Simulation summary

Formula & Case & Functional & Remark & Result \\
\hline
zircon-type ZrSiO4 & (F_{O}–La_{Zr}) defect complex, charge -1, spin 1/2, about Cs symmetry, nucleus: F with 1 Si at 1.65 Å, 1 Zr at 2.38 Å and 1 La at 2.54 Å, part of the defect, 2.38 Å from the atom with the most spin & DFT-HSE06 & this charge is never the stable one; in a test radical the isotropic part was over 25% off the all-electron value & a_iso(¹⁹F) -9.41 MHz; anisotropic hf coupling A_aniso of ¹⁹F (A∥ = A_iso + 2A_aniso) 11.6 MHz \\
4H-silicon carbide & (B_{Si}–F_{C}) defect complex, 4H polytype, charge +1, spin 1/2, on the hexagonal site of Si and the quasi-cubic site of C, about C1 symmetry, nucleus: F with 2 Si at 1.83 to 1.85 Å, part of the defect, 2.57 Å from the atom with the most spin & PBEsol on HSE06 geometries & this charge is never the stable one; in a test radical the isotropic part was over 25% off the all-electron value & a_iso(¹⁹F) 1461 MHz; anisotropic hf coupling A_aniso of ¹⁹F (A∥ = A_iso + 2A_aniso) 42.9 MHz \\
C-type yttria & (Ca_{Y}–F_{O}) defect complex, charge +1, spin 1/2, on the Y site with 6 O at a mean 2.28 Å, about C1 symmetry, nucleus: F with 3 Y at 2.34 to 2.47 Å and 1 Ca at 2.43 Å, part of the defect, 3.65 Å from the atom with the most spin & PBEsol on HSE06 geometries & in a test radical the isotropic part was over 25% off the all-electron value & a_iso(¹⁹F) -0.69 MHz; anisotropic hf coupling A_aniso of ¹⁹F (A∥ = A_iso + 2A_aniso) 0.69 MHz \\
gallium(III) nitride & (Li_{Ga}–F_{i}) defect complex, charge -2, spin 1/2, about Cs symmetry, nucleus: F with 1 Li at 1.76 Å, part of the defect, 2.18 Å from the atom with the most spin & DD-PBE0 on HSE06 geometries & - & a_iso(¹⁹F) 271 MHz; anisotropic hf coupling A_aniso of ¹⁹F (A∥ = A_iso + 2A_aniso) 175 MHz; net unpaired spin inside the atomic Voronoi polyhedron 0.087 electrons \\